Simulation summary

| Formula | Case | Method | Remark | Result |
|---|---|---|---|---|
| a-GaZnO (Ga:Zn = 1:1) | O atom (bonded to 4 Zn; 3.07 Å from the defect) at an O vacancy holding one H (charge -1; as H on metal; the missing O was bonded to 2 Ga and 1 Zn; nearest metals Ga at 1.9 Å, Zn at 2.1 Å, Ga at 2.6 Å, Zn at 3.0 Å and Zn at 3.1 Å) | HSE06 on r2SCAN geometries | such values missed their lab check; a learned potential made the glass; metals trap two of the electrons | electric quadrupole coupling constant C_Q of the O-17 nucleus -2.51 MHz |
| amorphous multicomponent oxide with In, Ga and Zn cations in a mole ratio of 1:3:2 | O atom (bonded to 2 Ga and 1 Zn; 3.62 Å from the defect) at interstitial H (charge -1; as H on metal; nearest metals Ga at 1.8 Å, Zn at 1.8 Å, Zn at 2.8 Å, In at 2.9 Å and Ga at 3.1 Å) | LAK on r2SCAN geometries | such values missed their lab check; a learned potential made the glass; usually not the lowest form at this charge | electric quadrupole coupling constant C_Q of the O-17 nucleus 3.88 MHz |
| amorphous Ga2O3 | O atom (bonded to 3 Ga at 1.89 to 1.92 Å) (the higher in coupling of 2 such), defect-free, quenched sample 8 | LAK on r2SCAN geometries | such values missed their lab check; a learned potential made the glass | electric quadrupole coupling constant C_Q of the O-17 nucleus 5.76 MHz |
| amorphous In-Ga-Zn oxide (In:Ga:Zn = 1:1:4) | O atom (bonded to 2 Ga and 1 Zn; 3.22 Å from the defect) at an O vacancy (charge +2; the missing O was bonded to 1 Ga and 2 Zn; nearest metals Zn at 2.1 Å, Zn at 2.3 Å, Ga at 2.9 Å, Zn at 3.1 Å and Zn at 3.2 Å) | HSE06 on r2SCAN geometries | such values missed their lab check; a learned potential made the glass | electric quadrupole coupling constant C_Q of the O-17 nucleus 4.18 MHz |
| amorphous multicomponent oxide with In, Ga and Zn cations in a mole ratio of 3:2:1 | O atom (bonded to 2 In and 1 Ga; 3.98 Å from the defect) at interstitial H (charge +1; as a hydroxyl; nearest metals Zn at 2.3 Å, Ga at 2.4 Å, In at 2.6 Å, Ga at 3.0 Å and In at 3.0 Å) | LAK on r2SCAN geometries | such values missed their lab check; a learned potential made the glass | electric quadrupole coupling constant C_Q of the O-17 nucleus 5.12 MHz |
| amorphous In-Ga-Zn oxide (In:Ga:Zn = 10:1:1) | O atom (bonded to 3 In; 3.07 Å from the defect) at interstitial H (charge -1; as H on metal; nearest metals Zn at 1.9 Å, Ga at 2.0 Å, In at 2.1 Å, In at 3.1 Å and In at 3.1 Å) | r²SCAN | such values missed their lab check; a learned potential made the glass; usually not the lowest form at this charge | electric quadrupole coupling constant C_Q of the O-17 nucleus 5.96 MHz; asymmetry parameter of the nuclear quadrupole interaction 0.17 |
| a-InGaO (In:Ga = 2:1) | O atom (bonded to 3 In and 1 Ga; to 2 In and 1 Ga without the defect; 2.21 Å from the defect) at interstitial H (charge -1; as H on metal; nearest metals Ga at 1.8 Å, In at 1.9 Å, Ga at 2.5 Å, Ga at 2.9 Å and Ga at 3.1 Å) | r²SCAN | such values missed their lab check; a learned potential made the glass; usually not the lowest form at this charge | electric quadrupole coupling constant C_Q of the O-17 nucleus -2.28 MHz; asymmetry parameter of the nuclear quadrupole interaction 0.68 |
| amorphous In-Ga-Zn oxide (In:Ga:Zn = 1:2:1) | O atom (bonded to 2 In and 2 Ga; 2.81 Å from the defect) at interstitial H (charge -1; as H on metal; nearest metals In at 1.7 Å, Ga at 1.8 Å, Ga at 2.5 Å, Zn at 3.1 Å and Ga at 3.4 Å) | LAK on r2SCAN geometries | such values missed their lab check; a learned potential made the glass; usually not the lowest form at this charge; includes a lasting rearrangement of the glass | electric quadrupole coupling constant C_Q of the O-17 nucleus -1.68 MHz |
| a-InZnO (In:Zn = 1:5) | O atom (bonded to 1 In and 3 Zn; 3.16 Å from the defect) at interstitial H (charge -1; as a hydroxyl; nearest metals Zn at 2.4 Å, Zn at 2.5 Å, Zn at 2.7 Å, Zn at 2.8 Å and Zn at 2.8 Å) | LAK on r2SCAN geometries | such values missed their lab check; a learned potential made the glass; it may ionize in a larger cell; metals trap two of the electrons, and in HSE06 such forms are almost never as stable as charge +1 | electric quadrupole coupling constant C_Q of the O-17 nucleus 1.48 MHz |
| amorphous In-Ga-Zn oxide (In:Ga:Zn = 2:3:1) | O atom (bonded to 2 In and 2 Ga; 3.55 Å from the defect) at an O vacancy (charge +2; the missing O was bonded to 1 In, 2 Ga and 1 Zn; nearest metals In at 2.0 Å, Ga at 2.0 Å, Zn at 2.2 Å, Ga at 2.4 Å and Ga at 3.4 Å) | LAK on r2SCAN geometries | such values missed their lab check; a learned potential made the glass; includes a lasting rearrangement of the glass | electric quadrupole coupling constant C_Q of the O-17 nucleus 1.83 MHz |
| a-GaZnO (Ga:Zn = 2:1) | O atom (bonded to 1 Ga and 2 Zn; to 2 Ga and 2 Zn without the defect; 1.62 Å from the defect) at interstitial H (charge +1; as a hydroxyl; nearest metals Ga at 2.3 Å, Ga at 2.4 Å, Ga at 2.6 Å, Zn at 2.6 Å and Zn at 3.0 Å) | LAK on r2SCAN geometries | such values missed their lab check; a learned potential made the glass | electric quadrupole coupling constant C_Q of the O-17 nucleus -3.55 MHz |
| a-InGaO (In:Ga = 3:1) | O atom (bonded to 4 In; to 3 In and 1 Ga without the defect; 2.48 Å from the defect) at an O vacancy holding one H (charge +1; as H on metal; the missing O was bonded to 4 In; nearest metals In at 2.2 Å, In at 2.3 Å, In at 2.3 Å, In at 2.4 Å and In at 3.6 Å) | r²SCAN | such values missed their lab check; a learned potential made the glass | electric quadrupole coupling constant C_Q of the O-17 nucleus 2.77 MHz; asymmetry parameter of the nuclear quadrupole interaction 0.82 |
| a-InGaO (In:Ga = 1:2) | O atom (bonded to 2 In and 1 Ga; 2.85 Å from the defect) at an O vacancy holding one H (charge -1; as H on metal; the missing O was bonded to 2 In and 1 Ga; nearest metals In at 1.9 Å, In at 1.9 Å, Ga at 1.9 Å, In at 3.3 Å and Ga at 3.5 Å) | r²SCAN | such values missed their lab check; a learned potential made the glass; metals trap two of the electrons, and in HSE06 such forms are almost never as stable as charge +1 | electric quadrupole coupling constant C_Q of the O-17 nucleus 6.01 MHz; asymmetry parameter of the nuclear quadrupole interaction 0.58 |
| amorphous Ga-Zn oxide (Ga:Zn = 5:1) | O atom (bonded to 2 Ga and 1 Zn; 3.55 Å from the defect) at an O vacancy holding one H (charge -1; as H on metal; the missing O was bonded to 3 Ga; nearest metals Ga at 1.5 Å, Ga at 1.5 Å, Ga at 1.8 Å, Ga at 3.3 Å and Ga at 3.5 Å) | HSE06 on r2SCAN geometries | such values missed their lab check; a learned potential made the glass; metals trap two of the electrons | electric quadrupole coupling constant C_Q of the O-17 nucleus 6.41 MHz |
| a-InGaO (In:Ga = 1:1) | O atom (bonded to 2 In and 1 Ga; 2.99 Å from the defect) at interstitial H (charge -1; as H on metal; nearest metals Ga at 1.5 Å, Ga at 1.7 Å, Ga at 2.9 Å, In at 3.0 Å and In at 3.3 Å) | HSE06 on r2SCAN geometries | such values missed their lab check; a learned potential made the glass; usually not the lowest form at this charge | electric quadrupole coupling constant C_Q of the O-17 nucleus 5.04 MHz |
| amorphous multicomponent oxide with In, Ga and Zn cations in a mole ratio of 5:1:6 | O atom (neighbours Ga at 1.92 Å (which has 5 O), Zn at 2.02 Å (4 O), In at 2.20 Å (4 O), In at 2.21 Å (6 O); 3.21 Å from the defect) at an O vacancy holding one H (charge -1; as H on metal; the missing O was bonded to 2 In and 2 Zn; nearest metals Zn at 1.8 Å, In at 1.9 Å, In at 1.9 Å, Zn at 2.5 Å and Zn at 3.1 Å) | HSE06 on r2SCAN geometries | such values missed their lab check; a learned potential made the glass; the structure isn't a minimum in HSE06; metals trap two of the electrons, and in HSE06 such forms are almost never as stable as charge +1 | electric quadrupole coupling constant C_Q of the O-17 nucleus -1.73 MHz; asymmetry parameter of the nuclear quadrupole interaction 0.13 |
| amorphous multicomponent oxide with In, Ga and Zn cations in a mole ratio of 1:3:6 | O atom (bonded to 2 Ga and 2 Zn; 3.07 Å from the defect) at an O vacancy holding one H (charge -1; as H on metal; the missing O was bonded to 2 Ga and 1 Zn; nearest metals Ga at 1.7 Å, Zn at 1.9 Å, Ga at 2.5 Å, Zn at 3.2 Å and Ga at 3.3 Å) | r²SCAN | such values missed their lab check; a learned potential made the glass; it may ionize in a larger cell; metals trap two of the electrons, and in HSE06 such forms are almost never as stable as charge +1 | electric quadrupole coupling constant C_Q of the O-17 nucleus 2.61 MHz; asymmetry parameter of the nuclear quadrupole interaction 0.88 |
| amorphous multicomponent oxide with In, Ga and Zn cations in a mole ratio of 3:1:1 | O atom (bonded to 2 In and 1 Ga at 1.82 to 2.20 Å), defect-free, quenched sample 6 | r2SCAN with semicore states | such values missed their lab check; a learned potential made the glass | electric quadrupole coupling constant C_Q of the O-17 nucleus 4.79 MHz |
| amorphous In-Ga-Zn oxide (In:Ga:Zn = 1:4:1) | O atom (bonded to 1 In and 2 Ga; 2.53 Å from the defect) at an O vacancy (charge +2; the missing O was bonded to 2 Ga and 1 Zn; nearest metals Ga at 1.6 Å, Ga at 2.4 Å, Zn at 2.7 Å, Ga at 3.0 Å and Ga at 3.5 Å) | r²SCAN | such values missed their lab check; a learned potential made the glass; includes a lasting rearrangement of the glass | electric quadrupole coupling constant C_Q of the O-17 nucleus 4.05 MHz; asymmetry parameter of the nuclear quadrupole interaction 0.52 |
| a-InZnO (In:Zn = 1:1) | O atom (bonded to 1 In and 2 Zn; 3.26 Å from the defect) at an O vacancy with one H 4.1 Å away (charge -1; as H on metal; the missing O was bonded to 2 In and 2 Zn; the metals nearest to the vacant site are Zn at 1.6 Å, In at 1.8 Å, In at 2.5 Å, In at 3.1 Å and Zn at 3.3 Å) | LAK on r2SCAN geometries | such values missed their lab check; a learned potential made the glass; metals trap two of the electrons, and in HSE06 such forms are almost never as stable as charge +1 | electric quadrupole coupling constant C_Q of the O-17 nucleus 4.46 MHz |
| amorphous multicomponent oxide with In, Ga and Zn cations in a mole ratio of 2:1:3 | O atom (bonded to 2 In and 1 Ga; 3.51 Å from the defect) at an O vacancy with one H 3.6 Å away (charge -1; as H on metal; the missing O was bonded to 1 In, 2 Ga and 1 Zn; the metals nearest to the vacant site are Ga at 1.3 Å, In at 1.7 Å, Zn at 2.7 Å, Ga at 3.1 Å and Zn at 3.3 Å) | r²SCAN | such values missed their lab check; a learned potential made the glass; metals trap two of the electrons, and in HSE06 such forms are almost never as stable as charge +1 | electric quadrupole coupling constant C_Q of the O-17 nucleus 4.28 MHz; asymmetry parameter of the nuclear quadrupole interaction 0.51 |
| amorphous multicomponent oxide with In, Ga and Zn cations in a mole ratio of 4:1:1 | O atom (bonded to 2 In and 1 Ga at 1.87 to 2.10 Å), defect-free, quenched sample 6 | r2SCAN with semicore states | such values missed their lab check; a learned potential made the glass | electric quadrupole coupling constant C_Q of the O-17 nucleus 4.44 MHz |
| amorphous InGaZnO4 of low density (5.24 g/cm³) | O atom (bonded to 1 Ga and 2 Zn; 3.15 Å from the defect) at an O vacancy with one H 2.8 Å away (charge -1; as H on metal; the missing O was bonded to 2 Ga and 2 Zn; the metals nearest to the vacant site are Ga at 1.5 Å, Ga at 1.6 Å, Zn at 2.5 Å, Zn at 2.8 Å and Ga at 3.6 Å) | HSE06 on r2SCAN geometries | such values missed their lab check; a learned potential made the glass; metals trap two of the electrons, and in HSE06 such forms are almost never as stable as charge +1 | electric quadrupole coupling constant C_Q of the O-17 nucleus -4.10 MHz |
| a-GaZnO (Ga:Zn = 1:2) | O atom (bonded to 1 Ga and 2 Zn; to 1 Ga and 3 Zn without the defect; 3.89 Å from the defect) at an O vacancy (charge 0; the missing O was bonded to 4 Zn; nearest metals Zn at 1.7 Å, Zn at 1.8 Å, Zn at 2.0 Å, Zn at 3.1 Å and Zn at 3.3 Å) | LAK on r2SCAN geometries | such values missed their lab check; a learned potential made the glass | electric quadrupole coupling constant C_Q of the O-17 nucleus 3.95 MHz |